When tetragonal Hg2GeSe4 (I-4, no. 82) is calculated with r²SCAN+rVV10, the computed band gap is 0.77 eV. When it is measured, the band gap is 1.17 eV (low-temperature tetragonal).
We ran HSE on monoclinic K2CoO2 (P2_1/c, no. 14) and found that its computed band gap is 3.65 eV.
We ran r²SCAN on orthorhombic Be2PN3 (Cmc2_1, no. 36) and found that its computed band gap is 5.53 eV.
We ran r²SCAN on Nb3VO8 (Cm) and found that its computed band gap is 0.08 eV.